First-principles data

r²SCAN+rVV10 gives a Cl atom (in Cl2HMoO2; bonded to Mo; accepting an H bond from O; one of 2 alike) of the adsorbed product of the step O-MoOCl3* + H2O → O-MoOCl2(OH)* + HCl (earlier: MoOCl4 binds at O-H and loses Cl as HCl) on OH-terminated α-cristobalite SiO2(101) bearing 4.9 single Si–OH groups per square nanometer (coverage 0.61 per nm²) (remark: the product may have lower forms) a bond distance R(Cl–Mo) of 2.38 Å, a H···acceptor distance of the hydrogen bond accepted from O of 2.37 Å and a vertical distance above the highest heavy atom of the adsorbate-free surface of 2.7 Å.

r²SCAN+rVV10 gives a Cl atom (in Cl2MoO; bonded to Mo) of the adsorbed product of the step MoO2Cl2 → MoOCl2* + O* on clean (0001) surface of ruthenium (coverage 0.99 per nm²) (remark: the product may have lower forms) a bond distance R(Cl–Mo) of 2.28 Å and a vertical distance above the highest heavy atom of the adsorbate-free surface of 3.8 Å.

r²SCAN+rVV10 predicts that a Cl atom (bonded to Mo, and to Hf of the surface) of intact adsorbed MoO2Cl2 on clean m-HfO2(001) (coverage 0.95 per nm²) (remark: the surface is metastable, as it has a lower form; partly dissociated, with a bond stretched by over 18%; at best metastable, as a reacted form is lower; a bond of the surface opens) has a bond distance R(Cl–Mo) of 2.67 Å, an interatomic distance of the Cl-Hf bond (adsorbate to substrate) of 2.52 Å and a vertical distance above the highest heavy atom of the adsorbate-free surface of 1.8 Å.